DFT results

Compound & Symmetry & Theory & Result \\
\hline
rhombohedral AmUO₄ & R3̄m, rhombohedral & r2SCAN+U & μ_0M_s 1.02 T \\
monoclinic TiCrSr₂O₆ & C2/m, monoclinic & HSE06 & calculated energy gap 1.5 eV \\